{"formula": "indium gallium zinc oxide", "sg": "P2/m", "case": "S(O) center, Ga and Zn ordered in rows, charge 0, on the O site with 1 Ga at 1.94 Å and 3 In at 2.21 to 2.23 Å, atom: Ga with 4 O at 1.91 to 1.93 Å and 1 S at 2.23 Å, 2.2 Å from the defect", "xc": "PBEsol ΔSCF on r2SCAN geometries", "remark": "such values missed their lab check, which had only other elements", "core-level Ga 2p binding-energy shift (relative to the perfect crystal) [eV]": 0.05}